Task: estimate the PBEsol+DMFT result for tetragonal cobalt nickel cadmium nitride (Co2NiCdN) (No. 123) (in the Co2NiZnN lattice).
Answer: largest paramagnetic-state d-shell local moment at long times 0.694 μB, max. d-shell μ_inst 1.499 μB and mass enhancement factor 2.478

Q: What does PBEsol+DMFT give for monoclinic Ti2PS2 (No. 12)?
A: The largest paramagnetic-state d-shell local moment at long times is 0.089 μB, the max. d-shell μ_inst is 1.532 μB and the mass enhancement factor is 1.129.

Q: What does PBEsol+DMFT give for monoclinic FeCo2InGa3 intermetallic (No. 12)?
A: The largest paramagnetic-state d-shell local moment at long times is 0.564 μB, the max. d-shell μ_inst is 1.848 μB and the mass enhancement factor is 1.666.

Task: estimate the PBEsol+DMFT result for tetragonal MoIr4Al3 intermetallic (No. 123).
Answer: largest paramagnetic-state d-shell local moment at long times 0.472 μB, max. d-shell μ_inst 1.825 μB and mass enhancement factor 1.202

Q: What does PBEsol+DMFT give for cubic manganese zinc selenide (MnZn3Se4) (No. 215)?
A: The largest paramagnetic-state d-shell local moment at long times is 4.691 μB and the max. d-shell μ_inst is 4.724 μB.

Task: estimate the PBEsol+DMFT result for tetragonal iron nickel phosphide (FeNiP) (No. 129).
Answer: largest paramagnetic-state d-shell local moment at long times 0.815 μB, max. d-shell μ_inst 1.861 μB and mass enhancement factor 1.945

Q: What does PBEsol+DMFT give for hexagonal zirconium molybdenum carbide (ZrMo2C) (No. 194)?
A: The largest paramagnetic-state d-shell local moment at long times is 0.083 μB, the max. d-shell μ_inst is 1.748 μB and the mass enhancement factor is 1.065.

Q: What does PBEsol+DMFT give for tetragonal SrRhGa intermetallic (No. 129) ((001) in-plane biaxial strain of -1.5%)?
A: The largest paramagnetic-state d-shell local moment at long times is 0.000 μB, the max. d-shell μ_inst is 1.115 μB and the mass enhancement factor is 1.030.

Task: estimate the PBEsol+DMFT result for PtPd3Mn4 (I4/mmm) (-1.2% uniaxial strain along [100]).
Answer: largest paramagnetic-state d-shell local moment at long times 3.955 μB and max. d-shell μ_inst 4.045 μB

Q: What does PBEsol+DMFT give for rhombohedral cobalt nickel silicide (Co3NiSi4) (No. 146)?
A: The largest paramagnetic-state d-shell local moment at long times is 0.070 μB, the max. d-shell μ_inst is 1.315 μB and the mass enhancement factor is 1.210.

Task: estimate the PBEsol+DMFT result for trigonal ruthenium germanide (Ru5Ge) (No. 164).
Answer: largest paramagnetic-state d-shell local moment at long times 0.253 μB, max. d-shell μ_inst 1.630 μB and mass enhancement factor 1.267

Q: What does PBEsol+DMFT give for trigonal sodium lithium rhodium hydride (Na2LiRhH6) (No. 164) ((0001) in-plane biaxial strain of +1.6%)?
A: The largest paramagnetic-state d-shell local moment at long times is 0.000 μB and the max. d-shell μ_inst is 1.038 μB.

Q: What does PBEsol+DMFT give for tetragonal V2Al3 intermetallic (No. 83)?
A: The largest paramagnetic-state d-shell local moment at long times is 0.357 μB, the max. d-shell μ_inst is 1.903 μB and the mass enhancement factor is 1.359.

Task: estimate the PBEsol+DMFT result for tetragonal titanium vanadium germanide (TiVGe) (No. 129) (+3.6% [001]/[110] shear strain).
Answer: largest paramagnetic-state d-shell local moment at long times 0.168 μB, max. d-shell μ_inst 1.849 μB and mass enhancement factor 1.242

Q: What does PBEsol+DMFT give for tetragonal Ti3Mo2 intermetallic (No. 139)?
A: The largest paramagnetic-state d-shell local moment at long times is 0.184 μB, the max. d-shell μ_inst is 1.764 μB and the mass enhancement factor is 1.168.

Task: estimate the PBEsol+DMFT result for hexagonal thallium cobalt trichloride (TlCoCl3) (No. 194) ((10-10) in-plane biaxial strain of -2.4%).
Answer: largest paramagnetic-state d-shell local moment at long times 2.830 μB and max. d-shell μ_inst 2.862 μB

Q: What does PBEsol+DMFT give for tetragonal strontium titanium niobium oxide (Sr2TiNbO6) (No. 87) (uniaxial strain ε = +1% along [110])?
A: The largest paramagnetic-state d-shell local moment at long times is 0.146 μB, the max. d-shell μ_inst is 1.433 μB and the mass enhancement factor is 1.231.

Task: estimate the PBEsol+DMFT result for monoclinic cobalt(III) bromide (CoBr3) (No. 12).
Answer: largest paramagnetic-state d-shell local moment at long times 0.031 μB and max. d-shell μ_inst 1.229 μB

Q: What does PBEsol+DMFT give for cubic VFeCoGa intermetallic (No. 216) ((001) in-plane biaxial strain of -0.8%)?
A: The largest paramagnetic-state d-shell local moment at long times is 0.554 μB, the max. d-shell μ_inst is 1.789 μB and the mass enhancement factor is 1.792.

Q: What does PBEsol+DMFT give for hexagonal lithium cobalt phosphide (LiCo6P4) (No. 187)?
A: The largest paramagnetic-state d-shell local moment at long times is 0.169 μB, the max. d-shell μ_inst is 1.371 μB and the mass enhancement factor is 1.348.

Task: estimate the PBEsol+DMFT result for tetragonal YTiCu intermetallic (No. 129) (in the YScCu lattice).
Answer: largest paramagnetic-state d-shell local moment at long times 0.395 μB, max. d-shell μ_inst 1.734 μB and mass enhancement factor 1.315

Q: What does PBEsol+DMFT give for HfTiMn4 (F-43m)?
A: The largest paramagnetic-state d-shell local moment at long times is 0.670 μB, the max. d-shell μ_inst is 2.107 μB and the mass enhancement factor is 1.664.

Q: What does PBEsol+DMFT give for full-Heusler FeCo2Ge?
A: The largest paramagnetic-state d-shell local moment at long times is 2.571 μB and the max. d-shell μ_inst is 2.760 μB.

Q: What does PBEsol+DMFT give for A15 Cr3Ge?
A: The largest paramagnetic-state d-shell local moment at long times is 0.196 μB, the max. d-shell μ_inst is 1.961 μB and the mass enhancement factor is 1.284.